Calculated properties

h-boron nitride (P6_3/mmc, No. 194), [1-100]–[0001] shear strain: +3%; vdW-DF3-opt2; lowest ω_opt(Γ) (< 0 if imaginary): 50.65 cm^-1
CsH6IrKRb (F-43m, No. 216); DFT-r2SCAN; lowest ω_opt(Γ) (< 0 if imaginary): 78.82 cm^-1; orientationally averaged electronic relative permittivity ε_r,∞: 3.275; orientationally averaged refractive index in the long-wavelength limit: 1.810; Δn (n_e − n_o): 0.000